InGaZnO4 in the amorphous state, O atom (bonded to 2 In, 1 Ga and 1 Zn; 3.81 Å from the defect) at interstitial H (charge -1; as H on metal; nearest metals Zn at 1.6 Å, Zn at 1.7 Å, In at 3.2 Å, In at 3.2 Å and Ga at 3.3 Å) by r2SCAN meta-GGA (remark: such values missed their lab check; a learned potential made the glass; usually not the lowest form at this charge) → nuclear quadrupole coupling constant C_Q of ¹⁷O 2.47 MHz, electric field gradient asymmetry parameter 0.44
H-loss channel forming BiH⁻ in DEA to gaseous BiH2 by PBE0-D3(BJ)//ωB97X-D3(BJ) (remark: not checked against measurements) → thermochemical onset at 0 K 0.86 eV
reaction SbHF2(g) + e⁻ → SbF2⁺(g) + H⁻(g) + e⁻ by r²SCAN-D4//ωB97X-D3(BJ) (remark: not checked against measurements) → thermochemical onset at 0 K 10.65 eV
clean Cu(111), C atom (in C2H5S; bonded to 3 H and C) of the adsorbed product of the step EtSH → SEt* + H* (EtSH dissociates at a bond to H), 1.14 nm⁻² coverage by r²SCAN ΔSCF on r²SCAN+rVV10 geometries (remark: not checked against measurements; the product may have lower forms) → core-level C 1s binding-energy shift (relative to C bonded to 3 H and C in gaseous EtSH, after adding the adsorbate-free surface's work function) -1.46 eV, initial-state part of the C 1s shift (relative to C bonded to 3 H and C in gaseous EtSH, after adding the adsorbate-free surface's work function) 0.60 eV, final-state (screening) part of the C 1s shift (relative to C bonded to 3 H and C in gaseous EtSH, after adding the adsorbate-free surface's work function) -2.06 eV
CCHCHCHCCH2CH2CO* → CCHCHCHCCHCH2CO* + H* on Rh(111) by rev-vdW-DF2 (remark: this method missed its lab check) → activation energy from the adsorbed reactant 0.67 eV
isolated neutral Cu–Ta atom pair, lowest-energy electronic solution found, vs. two non-interacting atoms by scalar-relativistic MP2 (remark: not checked against measurements; lacks spin-orbit coupling, which matters here; less sure, as one determinant describes the pair poorly) → E_int at R = 1 Å 141.6 eV, E_int at R = 1.1 Å 85.85 eV, E_int at R = 1.2 Å 52.09 eV, E_int at R = 1.3 Å 31.45 eV, E_int at R = 1.4 Å 18.94 eV
a-In-Ga-O (cation ratio In:Ga = 1:5), Ga atom (bonded to 4 O; 3.83 Å from the defect) at an O vacancy holding one H (charge +1; as H on metal; the missing O was bonded to 3 Ga; nearest metals Ga at 2.0 Å, Ga at 2.2 Å, Ga at 2.7 Å, Ga at 3.0 Å and Ga at 3.3 Å) by LAK on r²SCAN geometries (remark: such values missed their lab check; a learned potential made the glass; includes a lasting rearrangement of the glass) → C_Q(⁷¹Ga) -19.0 MHz
Si-terminated Mo3Si(110) with one Mo atom 0.6 Å below the surface replaced by Ga by BEEF-vdW on rescaled rev-vdW-DF2 geometries (remark: the same calculation in rev-vdW-DF2 missed its lab check on pure metals) → substitution energy of Ga for Mo (Ga referenced to gas-phase GaH3 minus 3/2 H2, Mo to solid Mo) -0.63 eV, segregation energy relative to the equivalent site 4.1 Å below the surface (negative if this site is favored) -0.79 eV
dissociative electron ionisation of isolated AlF(OH) (products: AlF, OH⁺, 2 e⁻) by r²SCAN-D4//ωB97X-D3(BJ) (remark: not checked against measurements) → thermochemical onset at 0 K 16.51 eV
N_S–V_S complex with both defects in the same S plane of free-standing monolayer 2H-WS2 by HSE06 hybrid DFT (remark: not checked against measurements) → formation energy of the neutral defect, referenced to N2 gas and α-S 5.07 eV
rutile MgF2 (P42/mnm), interstitial P, in the growth that favours it most, with chemical potentials relative to the elements of 0 eV for P by r²SCAN with HSE06 band edges (remark: a lower state may be missing; not checked against measurements) → energy of formation for net charge +1 with the electron chemical potential at the VBM 1.60 eV, energy of formation for net charge 0 with the electron chemical potential at the VBM 7.45 eV, energy of formation for net charge -1 with the electron chemical potential at the VBM 13.93 eV, energy of formation for net charge -2 with the electron chemical potential at the VBM 22.01 eV, E_form (EF at midgap) 6.34 eV
In3AlAs4 (P-43m), interstitial Co, an ordered alloy by HSE06 hybrid DFT (remark: a lower state may be missing; a charge may not be stable; a further charge may be stable; this method missed its lab check) → q_max (stable charge states) 2 e
La atom dissolved interstitially in amorphous SiOCN with 11% H content, mean over the most stable site of each cell by PBEsol on r²SCAN geometries (remark: not checked against measurements; the glass is a bond-switching model) → (+3/+1) transition level above the valence band 0.69 eV
CO adsorbed on the Co(0001) surface by rev-vdW-DF2 (remark: this method missed its lab check) → adsorption energy (negative values indicate binding) -1.79 eV, formation energy taking CH4(g), H2O(g) and H2(g) as reference states 0.96 eV
bare rutile TiO2(110), etch step CH2F2(g) → CH2F (on 1 O and 1 Ti) + F (on 1 Ti) (CH2F2 breaking its C-F bond), 1.15 nm² cell by RPBE//r²SCAN+rVV10 (remark: not checked against measurements; sensitive to the slab's thickness) → ΔE_ads before reaction (negative if bound) 0.14 eV, reaction energy referenced to the separated reactants -0.87 eV
tetragonal (P42/nmc) ZrO2 with La on 6.25% of the cation sites, Ti on 3.12% of the cation sites and compensating vacancies on 1.56% of the O sites, stress-free, one quasi-random Zr29La2TiO63 cell by r2SCAN meta-GGA (remark: the same calculation in r2SCAN+rVV10 missed its lab check; the tetragonal cell is distorted, and is tetragonal only on average) → average clamped static dielectric constant 43.3, smallest eigenvalue of the static εr tensor at zero strain change 22.8, intermediate principal low-frequency dielectric constant at constant strain, ionic plus electronic 49.6, highest principal static k value at fixed strain 57.5
clean Si(001) 2×1, reaction SiH4(g) → SiH3* + H* (dissociative adsorption; SiH3 goes to the Ge atom and H to the Si atom) at neighbouring atoms of two dimers in one row (bare Si and bare Ge), surface supercell of 2.36 nm² by transition-state theory on HSE06-D3(BJ)//r²SCAN+rVV10 (remark: r2SCAN+rVV10 missed its lab check on barriers; a state with two lone dangling bonds may have a lower, spin-polarized form) → log k (base 10, s⁻¹) referenced to the adsorbed state, T = 800 °C 9.5, log k (base 10, s⁻¹) referenced to the adsorbed state, T = 1000 °C 10.0
beta-Ga2O3, H_i by HSE06 + a hydrogenic model with r²SCAN's band mass (remark: a lower state may be missing; the host's gap may be too narrow) → (+1/0) donor level above the valence band 4.19 eV, (+1/0) donor level below the conduction band 0.03 eV
N on O's site in amorphous In-Ga-Zn oxide (In:Ga:Zn = 2:1:2), at an O site originally bonded to Zn at 1.97 Å, In at 2.04 Å, In at 2.09 Å by HSE06 (relaxed in HSE06) (remark: a learned potential made the glass; not checked against measurements, and a related check on crystals missed; one site in one model) → V_O filling energy per ½N2 (charge 0 vacant, -1 occupied, εF at the CBM, negative if energy is released) 1.17 eV, V_O filling energy per ½N2 (charge +2 vacant, -1 occupied, εF at the CBM, negative if energy is released) 0.81 eV
amorphous In-Ga-Zn oxide (In:Ga:Zn = 3:1:1), O atom (neighbours Ga at 1.89 Å (which has 4 O), Zn at 1.91 Å (5 O), In at 2.11 Å (5 O), In at 2.29 Å (5 O)), defect-free, quenched sample 4 by LAK ΔSCF on r²SCAN geometries (remark: not checked against measurements; a learned potential made the glass) → core-electron binding energy shift ΔCEBE of O 1s from the O mean in the defect-free film 0.53 eV
MgO (Fm-3m), Pt on Mg's site, neutral, 2 unpaired electrons by PBEsol (partly with r²SCAN force constants) + T-matrix (remark: not checked against measurements; leaves out scattering by the defect's spin or reorientation) → phonon frequency at the scattering resonance 3.1 THz
Al on Ti's site in a stack of monoclinic ZrO2(010) between TiN(001) electrodes with 5.5 more O per nm², mixed N/O site (5 N, 1 O), 1.0 Å from the electrode's outermost plane at interface 1, 9.2×10¹³ cm⁻² by r2SCAN meta-GGA (remark: one site in one model; the defect moves or rebonds away from this site; only its sign was checked against measurements) → change in electron barrier height, ΔΦB,n (positive = higher EWF) -0.06 eV
Sn-doped, O-deficient polar orthorhombic Pca2_1 HfO2 with Sn on 3.12% of cation sites and uncompensated vacancies on 3.12% of O sites, zero external stress, one special quasi-random Hf31SnO62 cell, domain-wall-free switching with interchange of the spacer and polar layers by DFT (PBEsol) (remark: not checked against measurements) → energy of the switched state referenced to the as-built state, dopants staying on the same sites 22.8 meV per formula unit, Ps = ΔP/2 along the c axis 50.4 μC/cm2
natively oxidized Cu (modeled by Cu2O(100), 5.6 μ-OH/nm²) vs amorphous SiO2 (4.1 OH/nm²), initial uptake of MoCl5 after the inhibitor butylphosphonic acid (100 Pa; a layer with a one-molecule gap in each cell wherever it stays), precursor pressure at the surface 10 Pa by transition-state theory on HSE06-D3(BJ)//r²SCAN+rVV10 (no better than guessing on published processes) (remark: r2SCAN+rVV10 missed its lab check on sticking probabilities; first steps on ideal surfaces, not a film's selectivity; one patch of a glass that a learned potential made; the slab has a lower form; this approach missed its lab check on selectivity; uptake on oxidised Cu is rough) → base-10 logarithm of the oxidized-Cu-to-SiO2 uptake rate ratio at 250 °C -8.5, base-10 logarithm of the oxidized-Cu-to-SiO2 uptake rate ratio at 400 °C -6.8, base-10 logarithm of the oxidized-Cu-to-SiO2 uptake rate ratio at 550 °C -5.6